Computed values

## rhombohedral BiLi2Na (space group R3m, No. 160)
DFT-PBEsol results
volume per atom: 25.6 Å3/atom

## Sc2RuSn (space group P4/mmm)
DFT-r2SCAN results
formation energy: -0.67 eV atom⁻¹

## tetragonal AgZrMg4 (space group P4/mmm, No. 123)
r2SCAN+rVV10 results
volume per atom: 20.5 Å3/atom

## orthorhombic SnNiBaSb (space group Cmcm, No. 63)
MACE-MPA-0 (machine-learned potential) results
modulus of rigidity (Hill average): 21.37 GPa
E_Hill: 56.53 GPa
isotropic Poisson ratio (VRH): 0.323
isotropic aggregate V_P: 3.458 km/s
transverse wave speed c_T in a polycrystalline solid: 1.770 km/s
Debye characteristic temperature from elastic data: 197.8 K

## tetragonal Ti2Ge (space group I4/mmm, No. 139)
LDA (VWN) results
electronic DOS in a window of about ±0.2 eV centered on the Fermi energy: 0.710 states/eV per atom
mean magnitude of the group velocity on the Fermi surface: 2.209 10⁵ m/s

## tetragonal MoWCaSrO8 (space group I-4, No. 82)
mBJ results
remark: doubtful
conduction-band effective mass: 5.52 m_e

## tetragonal IrLa2Ca2 (space group P4/mmm, No. 123)
DFT-HSE06 results
electronic DOS in a window of about ±0.4 eV centered on the Fermi energy: 0.737 states/eV per atom
ω_max(Γ) of the simulation cell: 218.2 cm^-1

## trigonal ZnMo2 (space group P-3m1, No. 164)
DFT-r2SCAN results
formation energy: 0.06 eV atom⁻¹

## 1T-vanadium(IV) selenide, uniaxially strained by -1% along [0001]
HSE12s results
magnetization M: 0.47 μ_B/atom

## trigonal TiWHfN3 (space group P-3m1, No. 164)
HSEsol results
computed electronic band gap: 0.00 eV

## K2CdThTe2S2 (space group P2/m)
DFT-HSE06 results
computed electronic band gap: 1.73 eV

## MnGeO3 (space group Pmma)
r2SCAN+rVV10 results
remark: not the ground state; doubtful: two programs disagree under rVV10
unit-cell parameter a: 8.210 Å
lattice parameter c: 4.828 Å

## orthorhombic In5P4Sb (space group Imm2, No. 44)
DFT-r2SCAN results
lowest q = 0 optical phonon frequency ν_opt (minus sign if imaginary): 43.00 cm^-1
directionally averaged lattice thermal conductivity κ_L at 300 K: 17.30 W/(m·K)
κ_l,avg (300 K, no isotope scattering): 17.39 W/(m·K)

## rhombohedral Al2In3As3Sb2 (space group R3m, No. 160), -1.5% biaxial strain parallel to (10-10)
HSE12s+SOC results
strain energy E_s: 4.785 meV per atom
mean in-plane stress σ_∥ (positive = tensile): -1.810 GPa

## orthorhombic VMgO3 (space group Cmcm, No. 63), +1.6% biaxial strain parallel to (100)
DFT-r2SCAN results
magnetization M: 0.20 μ_B/atom

## triclinic Ge4RuP4 (space group P1, No. 1), -1.5% biaxial strain parallel to (001)
DFT-PBEsol results
lowest q = 0 optical phonon frequency ν_opt (minus sign if imaginary): 129.6 cm^-1

## tetragonal CuSrF4 (space group I4/mcm, No. 140)
SevenNet-l3i5 (machine-learned potential) results
formation energy: -2.80 eV atom⁻¹

## In2SnI4 (space group C2/m), at 0.5 GPa
DFT-PBEsol results
D_calc: 5.583 g/cm^3
average nearest-neighbor distance: 3.173 Å
smallest first-neighbour distance of iodine: 3.137 Å
longest I bond length in the first coordination shell: 3.871 Å
change in cell volume: -15.03 %

## hexagonal Ga3IrFeTi3 (space group P-6, No. 174)
DFT-HSE06 results
electronic DOS in a window of about ±0.4 eV centered on the Fermi energy: 0.412 states/eV per atom
modulus of rigidity (Hill average): 82.28 GPa
E_Hill: 210.9 GPa
ω_max(Γ) of the simulation cell: 312.6 cm^-1
energy relative to the composition-weighted average of Ti3Ir2Ga3 and Ti3Fe2Ga3 in their P-62m forms: -24.17 meV per atom
isotropic Poisson ratio (VRH): 0.282

## tetragonal CuIr2Ta (space group I4/mmm, No. 139), -0.8% biaxial strain parallel to (001)
OFR2 results
volume per atom: 14.3 Å3/atom

## tetragonal germanous oxide (space group I4/m, No. 87)
rVV10 results
remark: without LO-TO splitting
highest-frequency Γ mode without LO–TO splitting: 558 cm^-1

## orthorhombic Au2CaSrP2 (space group Imm2, No. 44)
CAM-B3LYP results
energy relative to the composition-weighted average of SrAuP and CaAuP in their P63/mmc forms: 9.655 meV per atom

## Mg2PdIn (space group P4/mmm)
DFT-HSE06 results
remark: doubtful: it includes the strain energy of another functional's geometry
formation energy: -0.47 eV atom⁻¹

## HfZr4 (space group Immm)
DFT-r2SCAN results
remark: doubtful: the cells may differ in a second way, such as a distortion that only some of them made, so their differences needn't come from the stated change; without LO-TO splitting
highest-frequency Γ mode without LO–TO splitting: 167 cm^-1

## orthorhombic Zn4La4AsP3 (space group Imm2, No. 44)
DFT-HSE06 results
formation energy: -0.98 eV atom⁻¹

## orthorhombic Au5Pt (space group Cmmm, No. 65), -2.4% biaxial strain parallel to (100)
EAM (force field) results
strain energy E_s: 8.158 meV per atom
mean in-plane stress σ_∥ (positive = tensile): -2.755 GPa

## tetragonal CuPt2W (space group P4/mmm, No. 123), -1.5% biaxial strain parallel to (100)
DFT-r2SCAN results
volume per atom: 14.1 Å3/atom

## orthorhombic GaIn5P5As (space group Pmm2, No. 25)
DFT-r2SCAN results
formation energy: -0.38 eV atom⁻¹

## monoclinic BiScO4 (space group C2/c, No. 15)
DFT-PBEsol results
volume per atom: 11.8 Å3/atom

## cubic Pd7Sr (space group Fm-3m, No. 225)
DFT-r2SCAN results
intrinsic resistivity at 300 K: 21.7 μΩ-cm

## monoclinic Ge2BiSbSe5 (space group Cm, No. 8), +1% uniaxial deformation along [100], cell otherwise fixed
DFT-HSE06 results
computed E_g^dir: 0.600 eV
strain energy E_s: 0.393 meV per atom
applied uniaxial stress (σ > 0 for tension): 0.464 GPa

## tetragonal Co2LaGeSi (space group I4mm, No. 107)
PET-OMat-S (machine-learned potential) results
remark: without LO-TO splitting
highest-frequency Γ mode without LO–TO splitting: 369 cm^-1